Task: estimate the GGA-PBEsol result for InGaAs$_2$ (space group P3m1) (under biaxial strain of +0.8% in the (0001) plane).
Answer: strain energy E$_s$ 1.299 meV atom⁻¹ and avg. in-plane stress (+ = tension) 1.010 GPa

Q: What does GGA-PBE give for PbSnSTe (space group Pmmn) (remark: without LO-TO splitting)?
A: The ω$_{max}$(Γ) is 161 1/cm.